## zinc-blende InP (F-43m), interstitial H
r²SCAN+rVV10 with HSE06 band edges results
(+/-) CTL above the VBM: 1.22 eV
(+/-) CTL below the CBM: 0.20 eV

## dissociation of an isolated CHF2I molecule into CHF2 and I⁻ upon capture of a free electron
r²SCAN-D4//ωB97X-D3(BJ) results
remark: not checked against measurements
thermochemical threshold at 0 K: -0.86 eV

## interstitial O in amorphous In-Ga-Zn oxide (In:Ga:Zn = 1:2:1), at a site where it rests at charge 0 as a peroxide ion, with O bonded to Ga at 1.89 Å, Zn at 2.09 Å, and O bonded to Zn at 2.03 Å, In at 2.16 Å, Fermi level at the conduction band minimum, against ½O2
DFT-HSE06 results
remark: a learned potential made the glass; not checked against measurements, and a related check on crystals missed; one site in one model
E_f (q = 0): 0.85 eV
E_f (q = -2): -1.39 eV

## a-InGaZnO (In:Ga:Zn = 3:1:1), O atom (bonded to 2 In, 1 Ga and 1 Zn; 3.56 Å from the defect) at an O vacancy (charge 0; the missing O was bonded to 2 In and 1 Zn; nearest metals In at 1.3 Å, In at 2.2 Å, Zn at 2.8 Å, Ga at 3.2 Å and In at 3.5 Å)
DFT-r2SCAN results
remark: not checked against measurements; a learned potential made the glass; includes a lasting rearrangement of the glass; with the core hole its sign may differ
initial-state O 1s core-level shift (CLS) from the mean O binding energy in the defect-free film: 0.03 eV
defect-induced initial-state shift in the O 1s binding energy of the same atom: -0.27 eV

## cubic indium oxide, Al_In center, In site with S6 symmetry, charge state +2
HSE06 (partly with r²SCAN force constants) + T-matrix results
remark: not checked against measurements; the defect's scattering is probably a little low; a weak resonance can come from the cell's size; rough, as an atom is too loosely held to be harmonic
ν_res for phonon scattering: 0.91 THz

## bare Cu(111) surface, tricarbonyl(trimethylenemethane)ruthenium adsorbed on a full inhibitor layer of acetylacetone (enol) (bound by Hacac → C5H7O2* + ½ H2; 2.7 per nm²), less one molecule per cell,, 1.48 nm² supercell
r²SCAN+rVV10 results
remark: the inhibitors move aside, over an unknown barrier
minimum interatomic distance between C of the adsorbed molecule and Cu of the substrate surface: 2.05 Å
height of the precursor's Ru relative to the undisturbed layer's topmost non-H atom: -1.1 Å
Bader charge of the adsorbate: -0.86 e

## Hf-doped SnO2 (P42/mnm, 6.25% of Sn sites substituted, 1.7×10²¹ cm⁻³), periodic dopants in charge state q = 0, undoped lattice parameters from r2SCAN, w/o SOC
TASK on r²SCAN geometries results
remark: the same calculation in HSE06 missed its lab check
computed shift in bandgap energy from the undoped to the doped crystal (host-like band edges): 0.242 eV

## Ga–Mo pair (neutral atoms, isolated), zero of energy at infinitely separated atoms, lowest electronic state obtained
scalar-relativistic Hartree-Fock results
remark: not checked against measurements
two-body interaction energy at 0.7 Å separation: 603.8 eV
two-body interaction energy at 0.8 Å separation: 360.6 eV
two-body interaction energy at 0.9 Å separation: 227.6 eV
two-body interaction energy at 1 Å separation: 147.9 eV
two-body interaction energy at 1.1 Å separation: 97.60 eV
two-body interaction energy at 1.2 Å separation: 65.21 eV

## otherwise clean Al0.25Ga0.75N(10-10), reaction CH3* + H* → CH4(g) (recombinative desorption) at two bonded surface atoms (Ga-CH3 and N-H), 1.29 nm² cell
RPBE//r²SCAN+rVV10 results
remark: not checked against measurements; one random arrangement of the alloy
overall reaction energy, products separated: 1.13 eV
surface reaction energy excluding product desorption: 1.24 eV
desorption energy E_des (gaseous product): -0.11 eV

## bare β-Ga2O3 (010) surface, C atom (in C2H5S; bonded to 3 H and C) of reacted EtSH (split into C2H5S (on Ga) and H (on O)), adsorbate coverage of 0.73 per nm²
PBEsol ΔSCF on r²SCAN+rVV10 geometries results
remark: its lab check passed, but had no case like this; the surface is metastable, as it has a lower form; other products may be lower
C 1s core-electron binding energy (CEBE) from the adsorbate-free substrate's vacuum level on a scale anchored to one measured line: 290.65 eV

## wurtzite AlN with Ca on 16.7% of the cation sites and Ti on 16.7% of the cation sites, (0001) film at +1% biaxial strain, one quasi-random Al32Ca8Ti8N48 cell
DFT-PBEsol results
remark: not checked against measurements
unit-cell edge length a: 3.287 Å
unit-cell edge c: 5.037 Å

## α-cristobalite SiO2(101) with 4.9 single silanols per nm², etch step (*O)GeF3 + HCl(g) → *OH + GeClF3(g) (HCl breaking the last Ge-O back bond; once the site has reacted with 2 HF; Ge in place of the reacting Si atom; the site also has a dative bond to *OH), 1.63 nm² cell
HSE06-D3(BJ)//r²SCAN+rVV10 with a ωB97M-V cluster correction results
remark: r2SCAN+rVV10 missed its lab check on barriers
barrier height ΔE‡ above the adsorbed pre-reaction complex: 1.21 eV
TS energy relative to isolated reactants: 0.80 eV
backward activation energy Ea,b (adsorbed products as reference): 1.31 eV

## amorphous In-Ga-Zn oxide (In:Ga:Zn = 1:1:2), In atom (bonded to 6 O; 2.35 Å from the defect) at an O vacancy holding one H (charge +1; as H on metal; the missing O was bonded to 3 In and 1 Zn; nearest metals Zn at 1.9 Å, In at 2.2 Å, In at 2.3 Å, In at 2.7 Å and Zn at 3.6 Å)
DFT-r2SCAN results
remark: such values missed their lab check, which had only other elements; a learned potential made the glass; includes a lasting rearrangement of the glass
¹¹⁵In quadrupolar coupling constant C_Q: -187 MHz
EFG tensor asymmetry: 0.49

## hexagonal GaN (gallium nitride) (P63mc), Mn substituting for Ga at a mixed (a+c) threading dislocation, 1/3⟨11-23⟩ dislocation on (1-100), line parallel to [0001], energetically preferred core among those found, defect–defect distance along the line 10.4 Å
DFT-r2SCAN results
dNN(Mn) at the dislocation core, q = 0: 1.84 Å
Löwdin atomic charge of Mn at the dislocation core (defect charge state 0): 1.33 e
Hirshfeld μ(Mn), core site, charge state 0: 3.53 Bohr magnetons
distance from the dislocation core center to the most stable site, q = 0: 4.3 Å
excess Voronoi volume of its most stable site in the clean dislocation core, for charge state 0: 8.5 %

## the reaction CH3CHCH2* → CH2CHCH2* + H* on Co/Si-terminated CoSi(100) precovered with 15.4 Si per nm², 1.17 nm² cell
RPBE//rev-vdW-DF2 results
remark: the surface itself rearranges; the layer rearranges into a higher form than its reference, and a lower one may exist; the barrier may be too high, as the path starts above the reactants' lowest state
reverse barrier referenced to the products adsorbed separately: 1.38 eV

## Cl-covered Al(100) at a coverage of 3.1 Cl atoms/nm², starting from the clean surface, reaction 1/2 Cl2(g) → Cl(surface), 1.27 nm² surface cell
r²SCAN+rVV10 results
remark: this method missed its lab check; a rebuilt layer, which a real surface needn't reach
average reaction energy from zero to this coverage: -2.36 eV
coverage-averaged reaction energy, 0.8 nm⁻² → this coverage: -2.41 eV

## amorphous Al2O3 surface with an OH density of 7.2 nm⁻², reaction O-H* + MoCl5 → O-MoCl4* + HCl at a full inhibitor layer of trichloro(propyl)silane (bound by Si(nPr)Cl3 + H* → SiC3H7Cl2* + HCl; 2.7 per nm²), 1.11 nm² supercell
r²SCAN+rVV10 results
remark: one patch of a glass that a learned potential made; the slab has a lower form
transition-state H–Cl distance (reacting atoms): 1.44 Å
transition-state Mo–O distance (reacting atoms): 1.83 Å
transition-state O–H distance (reacting atoms): 1.35 Å
transition-state Mo–Cl distance (reacting atoms): 2.70 Å

## cubic Al3Sc (scandium trialuminide) (Pm-3m), Mo_Al center
RPBE results
remark: not checked against measurements
defect formation energy relative to the lowest-energy Mo site at the Al-rich limit where a native defect becomes spontaneous: 1.40 eV
defect formation energy relative to the lowest-energy Mo site at the Sc-rich limit where a native defect becomes spontaneous: 0.00 eV
formation energy above that of the most favorable Mo site, for chemical potentials at the middle of their allowed range: 0.00 eV

## a-Si3N4 surface bearing 4.3 NH2 groups and 4.3 NH groups per nm², reaction N-H* + Hf(NMe2)4 → N-Hf(NMe2)3* + HNMe2 (Hf(NMe2)4 = tetrakis(dimethylamido)hafnium) at a full inhibitor layer of CF3COOH (bound by CF3COOH + NH2* → C2O2F3* + NH3; 3.4 per nm²), 1.16 nm² supercell
r²SCAN+rVV10 results
remark: not checked against measurements; its edge-sharing tetrahedra may be unusually reactive; one patch of a glass that a learned potential made; the slab has a lower form
ETS relative to the separated reactants: 0.55 eV
barrier height measured from the adsorbed state: 1.42 eV
change in transition-state energy on inhibition, inhibited minus uninhibited, most favourable site on each surface: 1.47 eV
ΔE, separated reactants → adsorbed products: 0.30 eV
reaction energy from the separated reactants to the separated products: -0.50 eV

## the gas-phase dissociation Mo(CO)(NH3)⁺ → Mo(CO)⁺ + NH3
ωB97M-V//ωB97X-D3(BJ) results
remark: not checked against measurements
dissociation energy at 0 K: 1.99 eV

## a-InGaZnO (In:Ga:Zn = 5:1:6), O atom (bonded to 1 In, 1 Ga and 2 Zn; 3.57 Å from the defect) at an O vacancy (charge 0; the missing O was bonded to 2 In and 2 Zn; nearest metals Zn at 1.7 Å, In at 1.8 Å, In at 2.0 Å, Zn at 2.4 Å and Zn at 3.1 Å)
HSE06 on r²SCAN geometries results
remark: such values missed their lab check; a learned potential made the glass
¹⁷O quadrupole coupling C_Q (eQV_zz/h): -2.23 MHz

## reaction Ti(CH3)2Cp2* → Ti(cyclo[CCHCHCHCH])(CH3)2(Cp)* + H* on Si-terminated TiSi(210) (axes b < c < a)
RPBE//rev-vdW-DF2 results
remark: this method puts whole depositions too far uphill
ΔEr (each adsorbed species calculated separately): 0.38 eV

## dissociative attachment process e + YCl3(CO) → Cl + YCl2(CO)⁻ in the gas phase
PBE0-D3(BJ)//ωB97X-D3(BJ) results
remark: not checked against measurements
thermochemical threshold at 0 K: 3.56 eV

## Si4O5N2 on Si(001), Si dangling bond (backed by three Si, a centre of the Pb family) near the interface, 0.9 Å into the Si from interface 1, total charge +1, reaction: among the atoms of Si-H + H in a bond of the channel, a step that breaks Si-H and Si-H and forms Si-Si and H-H
r²SCAN + harmonic transition-state theory results
remark: one path at one site in one model; a more direct path may be much lower; a lower spin state wasn't relaxed; only H's modes are counted; no tunnelling; the same calculation in HSE06 missed its lab check
forward kinetic isotope effect, kH/kD, at 125 °C: 1.1
forward kinetic isotope effect, kH/kD, at 400 °C: 1.1